DFT results

O_Si in Si (1 of 54 replaced) was studied in r2SCAN meta-GGA, where its unit-cell edge length a equals 5.415 angstrom, its mean dopant-site bond length (CN = 4) equals 2.224 angstrom and its relative change in volume per atom equals -1.433 %.
Within mBJ, F substituting for O (site 5 of 5) in Al2GeSiO7 in Cm (14.3% F) is found to have a total magnetic moment per cell of 1 Bohr magnetons.